Within PBEsol, a neutral carbon vacancy defect in BaPd₂CTe (Pmm2) (30 atoms/cell) is found to have a density of electronic states g(E) within roughly 0.4 eV on either side of the Fermi level of 0.440 states/eV per atom. The (001) surface of PdSn4 (Ccce) (9.8 Å film) was studied in r2SCAN, where its work function φ equals 4.4 eV. The (11-20) surface of CdHgSeTe (P3m1) (4.6 Å film) was studied in r2SCAN, where its E_vac − E_CBM equals 3.7 eV. Within PBE+U, EuO (Fm-3m) is found to have a magnetization M of 3.5 μB/atom. As measured, EuO (Fm-3m) has a saturation moment per atom of 3.5 μB (cubic). Within revPBE, Ga₃Te₄ (Fd-3m) (remark: doubtful: it includes the strain energy of another functional's geometry) is found to have a formation enthalpy of -0.2 eV per atom. Within LDA, a neutral tantalum vacancy defect in TaWSe₄ (P-6m2) (24-atom simulation cell, with respect to the elemental phases) (remark: doubtful: it includes the strain energy of another functional's geometry) is found to have a formation energy E_f of 4.1 eV. Within SCAN, a tin dopant on a gallium site (site 1 of 2) in Ga₂AlP₃ (P3m1) (1/8 substitution) is found to have a theoretical largest energy gap near the Fermi level of 1.633 eV and a theoretical ε(lowest unoccupied) − ε(highest occupied) of 0.000 eV. Al₂Ni (C2/c) was studied in MEAM (force field), where its mixing energy relative to Al and Ni in the Fm-3m structure equals -371.8 meV per atom. Within SevenNet-l3i5 (machine-learned potential), a bromine dopant on a tellurium site in rock-salt LaTe (1/16 substitution) is found to have a substitution energy E_sub of 0.4 eV. Na3TaNb2O9 (P-3m1) was studied in MACE-MPA-0 (machine-learned potential), where its bulk modulus equals 180 GPa. Within PET-OMat-S (machine-learned potential), Sn4In3SbSe10 (Pm) is found to have a volume per atom of 28 Å3/atom. Within LDA, the Cs₂NaScF₆(110) surface (Fm-3m) (film thickness 6.1 Å) is found to have a surface energy γ of 0.5 J m-2. Within r2SCAN, a chlorine dopant on an oxygen site in OsO₃ (Pm-3m) (1/24 substitution) (remark: doubtful) is found to have a density of electronic states g(E) within roughly 0.4 eV on either side of the Fermi level of 0.408 states/eV per atom. BeAlB (F-43m) was studied in PBEsol, where its theoretical band gap equals 0.0 eV. A nanosheet of berndtite (SnS₂) (P-3m1) (5 monolayers) was studied in PBE+D3, where its theoretical minimum direct energy gap equals 1.617 eV. Experimentally, bulk SnS2 (CdI2 type, P-3m1) has a smallest direct gap of 2.88 eV (single crystal, forbidden direct transitions, optical absorption). the Hf₂Ta₃(100) surface (C2/m) (film thickness 20.7 Å) was studied in PBEsol, where its density of electronic states g(E) within roughly 0.2 eV on either side of the Fermi level equals 1.245 states/eV per atom. chalcopyrite CdSiAs₂ (I-42d) was studied in PBE0@PBE, where its theoretical largest energy gap near the Fermi level equals 1.896 eV and its theoretical ε(lowest unoccupied) − ε(highest occupied) equals 1.896 eV. As measured, it has a band gap of 1.55 eV (chalcopyrite, 298 K, direct). the BaPtGe(001) surface (P2₁3) (film thickness 6.8 Å) was studied in PBE (remark: doubtful: the average over energy may be far from the value at the Fermi level itself, and can even change the other way), where its density of electronic states g(E) within roughly 0.2 eV on either side of the Fermi level equals 0.507 states/eV per atom. the TaGeSi(0001) surface (P3₂12) (film thickness 8.9 Å) was studied in PBE, where its density of electronic states g(E) within roughly 0.2 eV on either side of the Fermi level equals 0.693 states/eV per atom. Within LDA (VWN), Fe₃Au₅ (P2/m) is found to have a density of electronic states g(E) within roughly 0.4 eV on either side of the Fermi level of 0.778 states/eV per atom, a near-EF spin polarization of -61.31 % and a highest spin moment of any atom of 2.777 Bohr magnetons. A nanosheet of 1T-SnSe₂ (5 monolayers) was studied in r2SCAN, where its E_vac − E_CBM equals 5.3 eV. When SnSe2 (P-3m1) is measured, the electron affinity is 5.18 eV (n-type). Within PBE, the NiZnSe₂(11-20) surface (R-3m) (film thickness 7.2 Å) is found to have a mean distance to the closest neighbouring atom of 2.425 Å, a film thickness (nucleus to nucleus) of 5.438 Å and a shortest interatomic distance of 2.349 Å. A neutral native oxygen interstitial in ordered Ba₀.₅Sr₀.₅TiO₃ (Amm2) (30 atoms/cell) was studied in HSE06, where its theoretical largest energy gap near the Fermi level equals 3.541 eV and its theoretical ε(lowest unoccupied) − ε(highest occupied) equals 3.541 eV. Experimentally, Ba0.5Sr0.5TiO3 (alloy, Pm-3m) has an optical gap of 3.96 eV (film). Within PBE, a (111)-cut slab of La₂MnGa₆ (~10 Å thick, indexed on the ordered crystal's axes, outermost Ga replaced by Ge) is found to have a work function φ of 3.8 eV. Within PBE, a mercury dopant on a titanium site in a sheet of TiCl₃ (1/8 substitution) is found to have an E_vac − E_CBM of 5.4 eV. Within PBEsol, InScZnO₄ (R3m) is found to have a lowest optical phonon frequency at Γ (imaginary shown as negative) of 79.35 cm⁻¹. InGa2AlO6 (Cm) was studied in WC, where its theoretical band gap equals 2.0 eV. Within PBE, an iron dopant on a gallium site (site 2 of 2) in ordered In₀.₅Ga₀.₅As₀.₇₅Sb₀.₂₅ (R3m) (1/8 substitution) (remark: doubtful: the moment doesn't fit the electron count, so bands are partly filled on this k-mesh) is found to have a theoretical ε(lowest unoccupied) − ε(highest occupied) of 0.000 eV. Ge substituting for Al (site 1 of 2) in Ga3AlAs4 (Cm) (1 in 4) was studied in PBE (remark: doubtful: it includes the strain energy of another functional's geometry), where its substitution energy E_sub equals 1.4 eV. A sodium dopant on a potassium site in KLaHf₂O₆ (I-42m) (1/4 substitution) was studied in HSE06, where its theoretical largest energy gap near the Fermi level equals 5.666 eV and its theoretical ε(lowest unoccupied) − ε(highest occupied) equals 5.666 eV. Within r2SCAN+D3(BJ), a sheet of vulcanite CuTe (Pmmn) (4 layers) is found to have a cleaving energy of 0.4 J m-2. Within optB86b-vdW, the monoclinic NaN₃(100) surface (film thickness 17.7 Å) (remark: doubtful: it includes the strain energy of another functional's geometry) is found to have a surface energy γ of 0.3 J m-2.